Task: estimate the PBEsol + Boltzmann transport with a constant mean free path result for cubic Laves phase LuAl$_{2}$ in Fd$\bar{3}$m (crystal structure from r2SCAN) (remark: the same calculation in r2SCAN missed its lab check).
Answer: ordinary weak-field Hall coefficient at 295 K (negative if electron-like) 2.59 ×10⁻¹⁰ m³/C

Task: estimate the a collision-limit estimate on r2SCAN-D4//PBE0-D3(BJ) result for the gas-phase reaction Ga(hmds)3 → Ga(hmds)2 + hmds (hmds: bis(trimethylsilyl)amido) (remark: not checked against measurements).
Answer: log10 of an upper bound on the high-pressure rate constant in s⁻¹ (200 °C) -15.4, log10 of an upper bound on the high-pressure rate constant in s⁻¹ (300 °C) -8.5 and log10 of an upper bound on the high-pressure rate constant in s⁻¹ (400 °C) -3.6

Q: What does r2SCAN give for germanium on the gallium sublattice at a threading screw dislocation with b = [0001] in GaN (gallium nitride) in P6$_{3}$mc (b = [0001], line direction [0001], lowest-energy core found, one defect every 10.4 Å along the line) (remark: this method missed its lab check in Si)?
A: The binding energy to the dislocation (positive if they attract, Fermi level 1.02 eV above the valence band) is 0.79 eV and the binding energy to the dislocation (positive if they attract, Fermi level 2.25 eV above the valence band) is 0.92 eV.

Task: estimate the rev-vdW-DF2 result for Si in place of one Nb atom 4.6 Å below the Nb(110) surface (remark: this method missed its lab check on pure metals).
Answer: substitution energy (Si taken from solid Si, Nb returned to solid Nb) -1.10 eV

Task: estimate the CCSD(T)//ωB97X-D3(BJ) result for the gas-phase dissociative ionization e⁻ + MoHCl2 → MoHCl⁺ (rearranged) + Cl + 2 e⁻ (remark: not checked against measurements).
Answer: thermochemical threshold energy at 0 K 12.01 eV

Task: estimate the scalar-relativistic ωB97M-V result for an isolated pair of neutral F and Br atoms (lowest electronic state found, head-on collision, by centre-of-mass energy) (remark: not checked against measurements).
Answer: distance of closest approach (at 1 eV) 1.393 Å, distance of closest approach (at 3 eV) 1.334 Å, distance of closest approach (at 10 eV) 1.211 Å, distance of closest approach (at 30 eV) 1.051 Å, distance of closest approach (at 100 eV) 0.846 Å and distance of closest approach (at 300 eV) 0.644 Å

Q: What does PBEsol + a wind-force scattering model give for a single Hf self-diffusion hop by the vacancy mechanism in Hf$_{2}$Si (dihafnium silicide) in I4/mcm (3.11 Å hop along (0.19, -0.19, -0.5) in fractional coordinates) (remark: the same calculation in r2SCAN missed its lab check; its sign is often wrong in transition metals)?
A: The electron-wind coefficient K, the wind's effective charge times the resistivity (negative if pushed along the electron flow) (current along the jump) is 470 μΩ cm.

Task: estimate the ωB97X-D3(BJ) result for gaseous WOF4(OMe2)⁻ (doublet, anion of: (dimethyl ether)tetrafluorooxotungsten).
Answer: zero-point energy 2.551 eV

Q: What does HISS give for interstitial hydrogen in amorphous InGaZnO$_{4}$ quenched at 270 K/ps (Δμ = 0 relative to ½H$_{2}$, E$_{F}$ = CBM, sample 2 with 168 atoms) (remark: a learned potential made the glass; not checked against measurements)?
A: The formation energy at the most stable site (charge +1) is -0.61 eV and the formation energy at the most stable site (charge -1, counting only the hydride at -1) is 0.26 eV.

Task: estimate the rev-vdW-DF2 with HSE06 band edges result for a nitrogen substitutional (NC) in diamond (carbon) (using elemental reference phases for the atomic chemical potentials) (remark: not checked against measurements).
Answer: formation energy with Fermi level in mid gap 2.99 eV and most stable charge with Fermi level in mid gap 1 e

Task: estimate the r2SCAN+rVV10 result for the reaction O-H* + Ti(OiPr)4 → O-Ti(OiPr)3* + iPrOH (first ligand exchange) on hydroxylated ZrO$_{2}$ (monoclinic) (001), 7.5 bridging OH/nm^2 (surface supercell of 1.07 nm²) (remark: this method missed its lab check on barriers).
Answer: overall barrier (largest rise from any state to a later one, desorption included) 1.41 eV

Task: estimate the r2SCAN result for SiC (silicon carbide) in F$\bar{4}$3m ([100] tensile deformation with full transverse and shear relaxation).
Answer: strain energy (at 30% tensile strain) 994.7 meV/atom, strain energy (at 32.5% tensile strain) 1146.2 meV/atom, strain energy (at 35% tensile strain) 1300.6 meV/atom, strain energy (at 37.5% tensile strain) 1454.8 meV/atom and strain energy (at 40% tensile strain) 1605.2 meV/atom

Task: estimate the r2SCAN result for V-substituted orthorhombic Pca2_1 HfO$_{2}$ (V on 12.5% of cation sites) compensated by vacancies on 3.12% of cation sites (zero external stress, random alloy modelled by one Hf$_{27}$V$_{4}$O$_{64}$ SQS) (remark: not checked against measurements).
Answer: mean optical permittivity 4.99

Q: What does r2SCAN+rVV10//rev-vdW-DF2 give for the reaction CH2OH* → CH2* + OH* on Si-terminated C54-TiSi2(111) (remark: not checked against measurements)?
A: The reaction energy (each species adsorbed separately) is -1.18 eV.

Q: What does RPBE give for C substituting for Si at the coincidence interface of C54 TiSi2(001) with Si-terminated 3C-SiC(111) (1 solute atom/0.59 nm², supercell matching 3:7 surface cells, rotation θ = 10.7°, ε(SiC) = 1.6%, 1%, with a < b < c) (remark: the same calculation in r2SCAN missed its lab check; an idealized interface, with no sites tried inside the SiC)?
A: The Rice-Wang change in the work of separation per solute atom (negative if embrittling) (solute on the TiSi2 fracture surface) is -0.44 eV.

Q: What does r2SCAN-D4//ωB97X-D3(BJ) give for the exchange reaction Rh(CH$_{2}$CHCH$_{2}$)$_{3}$(g) + Si$_{2}$H$_{6}$(g) → RhH(CH$_{2}$CHCH$_{2}$)$_{2}$(g) + CH$_{2}$CHCH$_{2}$SiH$_{2}$SiH$_{3}$(g) (remark: not checked against measurements; part of the path wasn't followed, so the barrier may be higher)?
A: The activation enthalpy at 298 K (from separated reactants, singlet path) is 99.4 kJ/mol.